Simulation summary

At the DFT-PBE level, Vac(I)× in CsCl-type cesium iodide (32-atom cell, Cs-rich) shows a ΔEf of 0.34 eV. At the DFT (LDA) level, Vac(Ca)× (11-fold site) in Ca3GeO in Imma (30-atom cell, from the pure elements) (remark: doubtful: it includes the strain energy of another functional's geometry) shows a ΔEf of 2.38 eV. According to DFT (LDA), Zn(Te)× in Zn4S2SeTe in Pm (32-atom cell, from the pure elements) (remark: doubtful: it includes the strain energy of another functional's geometry) has a ΔEf of 4.06 eV. At the r2SCAN+D3(BJ) level, C(i)× in ZnAg3 in P63/mmc (24-atom cell, Zn-rich) (remark: doubtful: it includes the strain energy of another functional's geometry) shows a ΔEf of 3.04 eV.